Simulation summary

trigonal SnTaVS6 [No. 149] / PBE+D3(BJ) / formation energy: -0.79 eV per atom
tetragonal Ni2TlSe2(1 0 0) [No. 139], 7.6 Å film / DFT (PBEsol) / surface energy: 0.54 J/m²
Ge3Si2C [P3m1] / r2SCAN meta-GGA / density of states within about 0.4 eV of the Fermi level: 0.078 states/eV per atom
hexagonal GeO2(0001), 7.6 Å film / DFT (PBEsol) / surface energy: 0.81 J/m²
orthorhombic CaPbZr2O6 [No. 25] / DFT (PBEsol) / calculated band gap: 3.25 eV
cubic CsRbScTlCl6 [No. 216] / DFT (PBEsol) / formation energy: -1.92 eV per atom
In2BrI [Amm2], sheet, 2 layers / DFT-LDA (remark: doubtful) / ionization potential: 4.44 eV
monoclinic InSb2Se4Br [No. 12], 2D sheet, 1 layer / DFT-LDA (remark: doubtful: it includes the strain energy of another functional's geometry) / formation energy: -0.39 eV per atom
tetragonal ordered Hf0.75Ti0.25C [No. 123] / DFT (PBEsol) (remark: without LO-TO splitting) / highest zone-center phonon frequency: 715 cm⁻¹
orthorhombic ordered Hf0.5Zr0.5O2 [No. 50] / DFT-LDA / calculated band gap: 4.14 eV
orthorhombic ordered Ga0.8Al0.2P(1 0 0) [No. 44], 5.8 Å film / DFT (PBE) / surface energy: 0.83 J/m²
Sn3Si2CGe4 [Imm2], (100) surface, 6.0 Å film / r2SCAN meta-GGA / work function: 4.71 eV
tetragonal RuIr(1 1 0) [No. 123], 7.6 Å film / DFT (PBE) / surface energy: 3.29 J/m²
zinc-blende InP [F-43m], (110) surface, 8.3 Å film / DFT-LDA / ionization potential: 5.39 eV [observed: ionisation energy 5.77 eV (single crystal, (110) face, 1x1 surface)]
tetragonal Ti4NiAl11 [No. 99] / DFT (PBE) / lattice constant a: 3.898 Å / lattice constant c: 16.32 Å
monoclinic Sn3S2 [No. 11], 2D sheet, 1 layer / vdW-DF-cx / cleavage energy: 0.51 J/m²